DFT results

formula & system & method & remark & shortest edge of the pseudocubic cell [Å] & middle edge of the pseudocubic cell [Å] & longest edge of the pseudocubic cell [Å] \\
\hline
antipolar orthorhombic (Pbca) ZrO2 doped with 6.25 cat.% Ti & polar-phase (111) in-plane lattice, ε_∥ = -1%, this phase in its lowest-energy epitaxial orientation, single quasirandom Zr30Ti2O64 supercell & DFT (PBEsol) & not checked against measurements & 4.990 & 5.041 & 5.219 \\
Mg-doped m-Hf0.5Zr0.5O2 (P21/c), 6.25 cat% Mg, with 3.12% compensating O vacancies & polar-phase (111) in-plane lattice, ε_∥ = +2%, this phase in its lowest-energy epitaxial orientation, single quasirandom Hf15Zr15Mg2O62 supercell & r²SCAN+rVV10 & not checked against measurements & 4.964 & 5.129 & 5.292 \\
monoclinic (P21/c) ZrO2 with Se on 1.56% of the anion sites & Zr32O63Se supercell, cell shape and volume relaxed to zero stress & r2SCAN meta-GGA & not checked against measurements & 5.163 & 5.271 & 5.297 \\
yttrium–germanium co-doped tetragonal ZrO2 (P42/nmc), on 12.5% and 6.25% of cation sites respectively, with 3.12% of O sites vacant as compensation & fully relaxed, single Zr26Y4Ge2O62 SQS & r²SCAN+rVV10 & not checked against measurements & 5.105 & 5.131 & 5.154 \\